With SevenNet-l3i5 (machine-learned potential), we obtain for ordered Hf₀.₅Ti₀.₅B₂ (Pmmm, orthorhombic) (remark: without LO-TO splitting) a maximum zone-center phonon frequency (no LO-TO splitting) of 891 cm^-1.